DFT results

When V_Si in β-Si3N4 (q = 0, S = 1, approx. Cs point group) is calculated with HSE, the summed spin population Σρ(N) is 1.97 electrons and the summed spin population Σρ(Si) is 0.03 electrons.
We ran r²SCAN on HSE06 geometries on the V_O–V_O center in sinoite (Si2N2O) (+1 charge state, S = 1/2, symmetry close to Cs) (remark: this charge is never the stable one) and found that its summed spin population Σρ(N) is 0.36 electrons, its summed spin population Σρ(O) is 0.03 electrons and its summed spin population Σρ(Si) is 0.61 electrons.
We ran DD-PBE0 on HSE06 geometries on the Sn_Si–N_Si center in c-Si (0 charge state, S = 1/2, near-C3v symmetry) and found that its summed spin population Σρ(N) is 0.12 electrons, its summed spin population Σρ(Si) is 0.57 electrons and its summed spin population Σρ(Sn) is 0.31 electrons.
We ran DD-PBE0 on HSE06 geometries on N on O's site next to interstitial Zn in wurtzite ZnO (P63mc) (charge +2, spin 1/2, about C1 symmetry) and found that its summed spin population Σρ(N) is 0.72 electrons, its summed spin population Σρ(O) is 0.19 electrons and its summed spin population Σρ(Zn) is 0.09 electrons.
We ran PBEsol on HSE06 geometries on N on O's site in rutile SnO2 (P42/mnm) (charge +2, spin 1/2, about C1 symmetry) (remark: this charge is never the stable one) and found that its summed spin population Σρ(N) is 0.71 electrons, its summed spin population Σρ(O) is 0.28 electrons and its summed spin population Σρ(Sn) is 0.01 electrons.